Calculated properties

Q: What does rev-vdW-DF2 give for Mo(C₆H₆)₂ on the Si-terminated tetragonal MoSi₂(112) surface at an initial I coverage of 4.8 atoms/nm² (1.65 nm² cell) (remark: includes a transfer of charge that depends on the cell, and is probably overstated)?
A: The longest Mo-C bond length within the adsorbate is 2.30 Å and the C-C bond length within the adsorbate is 1.42 Å.